{"compound": "CoRuSi₂", "space_group": "P4mm", "method": "GGA-PBE", "volume [Å³/atom]": 12}
{"compound": "Sn₂CdZnO₄", "space_group": "P4/mmm", "method": "SevenNet-l3i5 (machine-learned potential)", "lowest optical phonon at the zone centre (negative if imaginary) [cm⁻¹]": -311.1}
{"compound": "Ba₃RuTi₂O₉", "space_group": "P4/mmm", "method": "SevenNet-0 (machine-learned potential)", "lowest optical phonon at the zone centre (negative if imaginary) [cm⁻¹]": -209.5}
{"compound": "Sc₂InGaN₄", "space_group": "Pmm2", "system": "+0.5% (001) biaxial strain", "method": "PET-OMAD-S (machine-learned potential)", "energy relative to the unstrained cell [meV/atom]": 0.717, "mean in-plane stress, positive in tension [GPa]": 2.057}
{"compound": "CdCO₃", "space_group": "R-3c", "system": "cell parameters taken from MnCO₃", "method": "GGA-PBE", "mean distance to the nearest neighbour [Å]": 1.468, "mean distance from the Cd site to its 6 nearest neighbours [Å]": 2.215}
{"compound": "GaAlNP", "space_group": "P3m1", "method": "DFT-LDA", "remark": "without LO-TO splitting", "highest zone-center phonon [cm-1]": 707}
{"compound": "Al₂NP", "space_group": "P3m1", "system": "at 20 GPa", "method": "GGA-PBE", "volume [Å³/atom]": 13}
{"compound": "Al5As2Sb3", "space_group": "I-4m2", "system": "+1.5% biaxial strain in the (001) plane, other dimensions held", "method": "SevenNet-l3i5 (machine-learned potential)", "remark": "without LO-TO splitting", "highest zone-center phonon [cm-1]": 316}
{"compound": "LaRu₂Ge₂", "space_group": "I4/mmm", "measured": "a = 4.288, c = 10.133 Å (CeAl2Ga2 type)", "method": "GGA-PBEsol", "density [g/cm³]": 8.813, "mean distance to the nearest neighbour [Å]": 2.603, "lattice constant a [Å]": 4.270, "lattice constant c [Å]": 10.05, "mean distance from the La site to its 18 nearest neighbours [Å]": 3.344}
{"compound": "KBiZr₂O₆", "space_group": "P4/mmm", "method": "GGA-PBEsol", "density [g/cm³]": 6.279, "mean distance to the nearest neighbour [Å]": 2.217, "lattice constant a [Å]": 4.107, "lattice constant c [Å]": 8.254, "mean distance from the Bi site to its 12 nearest neighbours [Å]": 2.781}
{"compound": "NbTa3Si4", "space_group": "Pmmm", "method": "PET-OMat-S (machine-learned potential)", "lowest optical phonon at the zone centre (negative if imaginary) [cm⁻¹]": -95.89}
{"compound": "siderite (FeCO3)", "space_group": "R-3c", "system": "+0.8% biaxial strain in the (0001) plane", "method": "DFT-LDA", "calculated band gap [eV]": 0.0}
{"compound": "CrSe2", "space_group": "P-3m1", "method": "optB88-vdW", "lowest optical phonon at the zone centre (negative if imaginary) [cm⁻¹]": 137.7}
{"compound": "Ag₂MgHgAs₂S₆", "space_group": "P1", "method": "mBJ", "electron effective mass [m_e]": 0.68}
{"compound": "CaGa₂", "space_group": "R-3m", "method": "DFT-LDA", "density of states at the Fermi level [states/eV per atom]": 0.658}
{"compound": "monoclinic NiWO₄", "method": "r²SCAN", "magnetic moment [μB/atom]": 0.0}